DFT results

Crystal & Space group & System & Functional & Average nearest-neighbor distance ⟨d_NN⟩ [Å] & Average of the 4 shortest interatomic distances from the Ga site [Å] \\
\hline
NaAlGa & P4/nmm & on the lattice of NaAlSi & PBEsol & 2.767 & 2.647 \\